First-principles data

clean α-Al2O3(0001) slab, surface Al atom (bonded to 4 O, and to Cl of the adsorbate; 0.8 Å above the adsorbate-free surface's top heavy atom) beside reacted WOCl4 (split into Cl2OW (on Al and O) and 2 × Cl (on Al)), at a coverage of 0.73/nm² by HSE06 ΔSCF on r2SCAN+rVV10 geometries (remark: its lab check passed, but had no case like this; its calibration, in a metal, may not carry over; other products may be lower) → EB(Al 2p3/2) (adsorbate-free surface E_vac = 0, calibrated to one experimental line) 78.70 eV